{"formula": "a-SiO2 with an OH site density of 4.1 sites/nm²", "case": "reaction O-[C4H12NSi]* + RuCp2 → O-Ru(C5H5)* + [C4H12NSi]C5H5 (RuCp2 = bis(cyclopentadienyl)ruthenium) at a full inhibitor layer of bis(dimethylamino)dimethylsilane (bound by SiMe2(NMe2)2 + H* → SiC4H12N* + C2H7N; 2.1 per nm²), less one molecule per cell,, slab cell with a surface area of 1.45 nm²", "xc": "optB88-vdW//r²SCAN+rVV10", "remark": "not checked against measurements; a higher saddle may lie on the way; from a constrained structure, not a true saddle; one patch of a glass that a learned potential made; the reference layer relaxed to a lower form; the slab has a lower form", "TS energy relative to separated reactants [eV]": 2.69, "surface reaction barrier starting from the adsorbed state [eV]": 3.64}
{"formula": "amorphous Al2O3 with 7.2 OH per nm²", "case": "reaction O-H* + MoO2Cl2 → O-MoO2Cl* + HCl at a full inhibitor layer of pyridine (bound by pyridine → pyridine*; 0.9 per nm²), 1.11 nm² cell", "xc": "optB88-vdW//r²SCAN+rVV10", "remark": "not checked against measurements; one patch of a glass that a learned potential made; the slab has a lower form", "TS energy relative to separated reactants [eV]": -0.94, "surface reaction barrier starting from the adsorbed state [eV]": 0.80, "E(separated products) − E(separated reactants) [eV]": -1.06}
{"formula": "Mo(110), with half a layer of O in threefold hollows (2×1)", "case": "reaction Hf(NMe2)4 → Hf(NMe2)3* + NMe2* (Hf(NMe2)4 = tetrakis(dimethylamido)hafnium), 1.12 nm² cell", "xc": "rev-vdW-DF2//r²SCAN+rVV10", "remark": "r2SCAN+rVV10 missed its lab check on barriers; from a constrained structure, not a true saddle", "TS energy relative to separated reactants [eV]": 0.31}
{"formula": "a-Si3N4 with an areal density of 4.3 per nm² for NH2 and 4.3 per nm² for NH", "case": "reaction Ta(NtBu)(NMe2)3 → TaC10H27N4* (in which the surface's N-Si bond parts; Ta(NtBu)(NMe2)3 = (tert-butylimido)tris(dimethylamido)tantalum), slab cell with a surface area of 1.16 nm²", "xc": "optB88-vdW//r²SCAN+rVV10", "remark": "r2SCAN+rVV10 missed its lab check on barriers; its edge-sharing tetrahedra may be unusually reactive; one patch of a glass that a learned potential made; the slab has a lower form", "TS energy relative to separated reactants [eV]": -0.08}
{"formula": "a-HfO2 with an OH site density of 6.7 sites/nm²", "case": "reaction Ru(tmm)(CO)3 → Ru(tmm)(CO)2* + CO (Ru(tmm)(CO)3 = tricarbonyl(trimethylenemethane)ruthenium) at a full inhibitor layer of 3-hexyne (bound by hexyne + H* → C6H11*; 2.5 per nm²), slab cell with a surface area of 1.19 nm²", "xc": "HSE06-D3(BJ)//r²SCAN+rVV10", "remark": "not checked against measurements; a higher saddle may lie on the way; from a constrained structure, not a true saddle; one patch of a glass that a learned potential made", "TS energy relative to separated reactants [eV]": 3.11, "surface reaction barrier starting from the adsorbed state [eV]": 3.71, "change in transition-state energy on inhibition, inhibited minus uninhibited, most favourable site on each surface [eV]": 2.40}
{"formula": "bare TiN(100) slab", "case": "reaction [C2H5O]* + Ru(PhEt)(Et-chd) → [C2H5O]Ru(PhEt)* + Et-chd (Ru(PhEt)(Et-chd) = (1-ethyl-1,4-cyclohexadiene)(ethylbenzene)ruthenium) at a full inhibitor layer of ethanol (bound by EtOH → C2H5O* + ½ H2; 6.7 per nm²), less one molecule per cell,, slab cell with a surface area of 1.78 nm²", "xc": "rev-vdW-DF2//r²SCAN+rVV10", "remark": "not checked against measurements; from a constrained structure, not a true saddle", "TS energy relative to separated reactants [eV]": 3.63}
{"formula": "clean (111) surface of copper", "case": "reaction SiH2I2 → SiH2I* + I* at a full inhibitor layer of aniline (bound by aniline → C6H6N* + ½ H2; 5.4 per nm²), less one molecule per cell,, slab cell with a surface area of 1.48 nm²", "xc": "optB88-vdW//r²SCAN+rVV10", "remark": "not checked against measurements; the top may be a constrained point on the way into the layer", "TS energy relative to separated reactants [eV]": -0.14}
{"formula": "clean (110) surface of tungsten", "case": "reaction MoCl5 → MoCl4* + Cl* at a full inhibitor layer of C6H6 (bound by C6H6 → C6H5* + ½ H2; 2.7 per nm²), slab cell with a surface area of 1.48 nm²", "xc": "r²SCAN+rVV10", "remark": "not checked against measurements; the inhibitors move aside, over an unknown barrier; the top may be a constrained point on the way into the layer", "TS energy relative to separated reactants [eV]": -0.87, "change in transition-state energy on inhibition, inhibited minus uninhibited, most favourable site on each surface [eV]": 5.89}